DFT-HSE06 run on Si-site C complexed with H in the vicinity of the interface between SiO₂ and basal-plane 4H-SiC, in the 4H-SiC, 1.4 Å away from interface 2 with SiO₂, C face (000-1) (remark: one site in one model) finished: net spin moment (charge state +1) = 0.00 μB